Simulation summary

* Nb12InSnSi4C6 (P-6), (11-20) surface: DFT (r2SCAN) surface energy per unit area 1.9 J/m^2
* Al4SbSiTe3 (P3m1): r²SCAN+D4 total magnetic moment per atom 0.0 μ_B/atom
* Be2Au4O5(OH)3F3 (P21/m): r²SCAN+rVV10 volume per atom 11 A^3/atom
* AuWSbO6(010) surface (C2/c), on: cation: r²SCAN+U adsorption energy of H2O at a cation site -1.36 eV